Simulation summary

Lu2Sc2Cu4O4Se3S (I4mm) was studied in SevenNet-0 (machine-learned potential) (remark: doubtful: the cell and its end members may not have kept one structure), where its formation energy referenced to the P4mm phases of LuScCu2O2Se2 and LuScCu2O2S2 equals 2.144 meV/atom.